Compound  Space group  Method  Density of states within about 0.2 eV of the Fermi level [states/eV per atom]  Spin polarisation near the Fermi level [%]  Largest spin moment on one atom [μB]
Ba2SbVO6  P4/mmm  DFT-LDA  0.296  68.37  1.122